DFT results

the aqueous cleavage of the Si-N bond of Si(NHSiH3)2(NH2)-NH2 (a cluster model of silicon nitride) by H2F3⁻, 3 further explicit waters, etchant at 1 mol/L, associative path by ωB97M-V/SMD//B3LYP-D4 (remark: this method missed its lab check) -> Gibbs free energy of the reactant complex relative to the separated reactants at 25 °C -0.9 kJ mol⁻¹, Gibbs free energy of the first transition state (Si-F bond formation) relative to the separated reactants at 25 °C 9.8 kJ mol⁻¹, G$_{rel}$ of the intermediate (adduct, 25 °C, separated reactants as reference) -47.6 kJ mol⁻¹, free energy of the second transition state (Si–N bond breaking) relative to the isolated reactants at 25 °C -25.2 kJ mol⁻¹, relative Gibbs energy of the post-reaction complex (25 °C, separated reactants as zero) -94.5 kJ mol⁻¹
the aqueous cleavage of the Si-O bond of Si(OH)3-OSi(OSiH3)3 (a cluster model of SiO2) by HF with H3O⁺, 3 further explicit waters, etchant at 1 mol/L, its parts already together, associative path by r²SCAN-D4/SMD//B3LYP-D4 (remark: this method missed its lab check) -> largest free energy barrier at 25 °C measured from the reactants or any preceding minimum 58.4 kJ mol⁻¹, decadic logarithm of the Eyring–Polanyi rate per bond in s⁻¹ at 25 °C with the pre-formed etchant complex at 1 mol dm⁻³ 2.6
Si$_{0.5}$Ge$_{0.5}$(100) terminated by Si(OH)–Ge(H) dimers, on alternate sides of the row, etch step (*GeH)(*Si)2Si(OH) + HBr(g) → (*GeH)(*Si)SiBr(OH) + *SiH (HBr breaking the Si-Si back bond), before the step the site Si has bonds of 1.66 (to O), 2.35 and 2.37 (to Si) and 2.47 Å (to Ge), 1.22 nm² slab cell by r²SCAN+rVV10 (remark: one random arrangement of the alloy; other bonds change too) -> ZPE correction to the activation energy from the adsorbed state -0.03 eV, difference in zero-point vibrational energy between the transition state and the separated reactants 0.02 eV, ZPVE correction to ΔE$_{rxn}$ (product relative to separated reactants) 0.07 eV
the aqueous reaction H2O + Si(OH)3(Ge(SiH3)3) → Si(OH)4 + GeH(SiH3)3, undissociated molecules at 1 mol/L in pure water, no explicit solvent by r²SCAN-D4/SMD//B3LYP-D4 (remark: checked against only a few measurements) -> G(products) − G(reactants) at 25 °C -97.7 kJ mol⁻¹
amorphous Ga-Zn oxide (Ga:Zn = 1:2), O atom (bonded to 3 Zn; 2.75 Å from the defect) at an O vacancy with one H 3.8 Å away (charge -1; as H on metal; the missing O was bonded to 2 Ga and 1 Zn; the metals nearest to the vacant site are Zn at 1.7 Å, Ga at 1.8 Å, Zn at 2.1 Å, Zn at 2.4 Å and Zn at 2.8 Å) by r2SCAN (remark: such values missed their lab check; a learned potential made the glass; metals trap two of the electrons, and in HSE06 such forms are almost never as stable as charge +1) -> C_Q (e²qQ/h) of ¹⁷O 5.30 MHz, asymmetry parameter of the nuclear quadrupole interaction 0.38
breaking of the silicon–silicon bond in Si(OH)$_3$-Si(SiH$_3$)$_2$GeH$_3$ (a molecular model of SiGe) by the OH⁻ ion in water, associative pathway, 3 additional explicit waters, etchant concentration 1 mol/L by ωB97M-V/SMD//B3LYP-D4 (remark: this method missed its lab check) -> largest free energy barrier at 25 °C measured from the reactants or any preceding minimum 54.7 kJ mol⁻¹, log10 of the per-bond transition state theory rate in s⁻¹ at 25 °C in 1 M etchant 3.2, log_10 of the per-bond second-order Eyring rate constant (M⁻¹ s⁻¹) at 25 °C in the dilute limit 7.0
bixbyite indium sesquioxide (No. 206), defect pair of an In vacancy and an O vacancy (V$_\text{In}$–V$_\text{O}$), 6-coordinate In site, mean In–O bond length 2.19 Å, spin-only moments 1 μB (charge +2) and 0 μB (charge +1) by HISS (remark: one charge is never the lowest (negative U); such barriers missed their lab check, and real ones can be far lower) -> classical e⁻ capture barrier (CCD curve crossing, q$_{initial}$ = +2) 0.00 eV, Marcus barrier height for electron trapping at the defect with charge +2 0.00 eV
amorphous mixed oxide of indium, gallium and zinc in the atomic proportions 2:3:1, O atom (bonded to 2 Ga and 1 Zn; 1.67 Å from the defect) at interstitial H (charge +1; as a hydroxyl; nearest metals Ga at 2.5 Å, Ga at 2.6 Å, Ga at 2.6 Å, Zn at 2.7 Å and In at 2.8 Å) by HSE06 on r²SCAN geometries (remark: such values missed their lab check; a learned potential made the glass; the sign means little, as η is near 1) -> C_Q (e²qQ/h) of ¹⁷O -4.61 MHz
N vacancy with added F near the interface of SiO$_2$ on the polar faces of GaN, 5.9 Å inside GaN from interface 2, SiO$_2$/GaN on the (000$\bar{1}$) N face by HISS (remark: one site in one model; the same calculation in HSE06 missed its lab check) -> ε(+2/0) − E$_{VBM}$, GaN 3.18 eV
a-C:H network whose H atomic fraction is 36% (represented by C$_{96}$H$_{54}$), reaction C=C + HCl → C(Cl)-CH of one molecule with one C=C bond, at one 1.32 Å bond picked as typical, with the attacked C bonded to 3 C, and the double bond's other C to 1 H and 2 C at angles of 117° and 122° to the bond, at the transition state by r²SCAN+rVV10 (remark: the glass is a bond-switching model) -> ν$_{imag}$ (rest of the glass frozen) 781 cm-1, distance from the attacked C to the double bond's other C 1.37 Å, C–Cl distance (attacked atom to the molecule's Cl) 2.76 angstrom, Cl(molecule)–H(transferred) distance 2.25 angstrom, distance from the double bond's other C to the transferred H 1.35 Å
ZnTe (space group F-43m) doped with 5.6×10²⁰ cm⁻³ As occupying 3.12% of the Te sublattice, ordered neutral dopants, r2SCAN+rVV10 lattice parameters of the pristine host, spin-orbit coupling neglected by TASK on r²SCAN geometries (remark: not checked against measurements) -> Fermi level depth below the valence band maximum (undoped host, rigid-band approximation, same hole concentration) 0.164 eV, density of states at E$_F$ with the host bands unperturbed and E$_F$ shifted to give the same hole concentration 5.1e+21 per eV per cm³
decomposition of SiH$_3$CH$_3$* into SiH$_2$CH$_3$* and H* over Si/Ti-terminated TiSi$_2$(131) in the C54 phase (lattice constants ordered a < b < c) by r²SCAN+rVV10//rev-vdW-DF2 (remark: the same calculation in rev-vdW-DF2 missed its lab check) -> E$_{TS}$ − E$_{IS}$, with the adsorbed reactant as initial state 0.05 eV, E$_a$,app (from the gas-phase reactant) -1.19 eV
bare TiN(100), reaction ZnEt* → Zn* + Et* (further dissociation; following ZnEt2 → ZnEt* + Et*; the grafted Zn is bonded to one N of the surface), 1.16 nm² cell by r²SCAN+rVV10 (remark: not checked against measurements) -> forward barrier from the beginning of the reaction path 0.09 eV, reverse reaction barrier 0.06 eV
AlHCl* → AlH* + Cl* on D0₂₃-ZrAl$_3$(110), Al-terminated by rev-vdW-DF2 (remark: this method missed its lab check) -> E$_{TS}$ − E$_{IS}$, with the adsorbed reactant as initial state 0.22 eV
zircon (ZrSiO$_4$), defect pair of Al incorporated on the Si sublattice and an interstitial H atom (Al$_\text{Si}$–H$_\text{i}$), charge 0, atom: O with 1 H at 0.99 Å, 1 Al at 1.80 Å and 2 Zr at 2.23 to 2.42 Å, 1.0 Å from the defect by r2SCAN -> ground-state q$_{Bader}$(O) -1.44 e, O Bader charge variation ΔQ with respect to the perfect lattice 0.04 e
CH3C(O)2CHCO adsorbed on Rh(100) by r²SCAN+rVV10//rev-vdW-DF2 (remark: the same calculation in rev-vdW-DF2 missed its lab check) -> E$_f$ [CH$_4$(g)/H$_2$O(g)/H$_2$(g) reference] 4.32 eV